Computed values

Au8VNb (No. 65) was studied in PET-OMat-S (machine-learned potential), where its lowest optical phonon at the zone centre (negative if imaginary) equals 39.21 cm⁻¹. Within WC, PdSn (P63/mmc) (on the lattice of AuSn) is found to have a density of states within about 0.2 eV of the Fermi level of 0.545 states/eV per atom and a mean Fermi velocity of 7.664 10⁵ m/s.